Calculated properties

formula	system	functional	remark	result
bare W(110)	tetrakis(ethylmethylamido)hafnium adsorbed on a full inhibitor layer of (dimethylamino)trimethylsilane (bound by SiMe3(NMe2) → SiC5H14N* + ½ H2; 2.0 per nm²), less one molecule per cell,, 1.48 nm² cell	transition-state theory on optB88-vdW//r2SCAN+rVV10	not checked against measurements; with estimated vibrations	activation energy of non-dissociative desorption at 250 °C (Arrhenius) 1.98 eV; log10 of the molecular desorption rate constant in s⁻¹ at 150 °C 0.5; log10 of the molecular desorption rate constant in s⁻¹ at 250 °C 5.0; log10 of the molecular desorption rate constant in s⁻¹ at 350 °C 8.1
a-Al2O3 with a surface OH coverage of 7.2 per nm²	MoO2Cl2 adsorbed on a full inhibitor layer of butylamine (bound by BuNH2 + OH* → C4H10N* + H2O; 3.6 per nm²), in-plane cell area 1.11 nm²	transition-state theory on HSE06-D3(BJ)//r2SCAN+rVV10	not checked against measurements; one patch of a glass that a learned potential made; the slab has a lower form; with estimated vibrations	activation energy of non-dissociative desorption at 400 °C (Arrhenius) 1.11 eV; log10 of the molecular desorption rate constant in s⁻¹ at 250 °C 7.0; log10 of the molecular desorption rate constant in s⁻¹ at 400 °C 9.4; log10 of the molecular desorption rate constant in s⁻¹ at 550 °C 10.9
amorphous Si3N4 with 4.3 NH2 and 4.3 NH per nm²	bis(ethylcyclopentadienyl)ruthenium adsorbed on a full inhibitor layer of methanesulfonic acid (bound by MeSO3H + NH2* → CH3SO3* + NH3; 3.4 per nm²), less one molecule per cell,, 1.16 nm² cell	transition-state theory on HSE06-D3(BJ)//r2SCAN+rVV10	not checked against measurements; one patch of a glass that a learned potential made; the slab has a lower form; with estimated vibrations	activation energy of non-dissociative desorption at 250 °C (Arrhenius) 0.87 eV; log10 of the molecular desorption rate constant in s⁻¹ at 150 °C 7.8; log10 of the molecular desorption rate constant in s⁻¹ at 250 °C 9.9; log10 of the molecular desorption rate constant in s⁻¹ at 350 °C 11.2
wurtzite CoO(0001) with 5.7 bridging OH per nm² (a model of native cobalt oxide)	MoCl5 adsorbed on a full inhibitor layer of butanethiol (bound by BuSH + OH* → C4H9S* + H2O; 5.7 per nm²), in-plane cell area 1.40 nm²	transition-state theory on rev-vdW-DF2//r2SCAN+rVV10	not checked against measurements; this method nearly closes the oxide's gap; with estimated vibrations	activation energy of non-dissociative desorption at 400 °C (Arrhenius) 0.57 eV; log10 of the molecular desorption rate constant in s⁻¹ at 250 °C 11.0; log10 of the molecular desorption rate constant in s⁻¹ at 400 °C 12.3; log10 of the molecular desorption rate constant in s⁻¹ at 550 °C 13.0